Computed values

Pd(111) (clean surface), surface Pd atom (bonded to 9 Pd, and to C and W of the adsorbate; level with the adsorbate-free surface's top heavy atom) beside reacted W(CO)6 (split into C5O5W (on Pd) and CO (on Pd)), areal coverage of 0.95 per square nanometer | PBEsol ΔSCF on r²SCAN+rVV10 geometries (remark: its lab check passed, but had no case like this; other products may be lower) | Pd 3d5/2 core-level binding energy (CLBE, Fermi-level reference, aligned to one measured peak): 335.73 eV | XPS chemical shift of Pd 3d5/2 from the substrate component: 0.65 eV